Crystal, Symmetry, System, Method, Remark, Substitution energy [eV]
IrO2 (iridium oxide), "P42/mnm, no. 136", "arsenic-for-oxygen substitution, 1 in 16", mBEEF, doubtful: it includes the strain energy of another functional's geometry, 3.92
BeHgZn2Te4, "I-4, no. 82", "gallium-for-zinc substitution (site 2 of 2), 1 in 10", DFT-r2SCAN, -, 1.31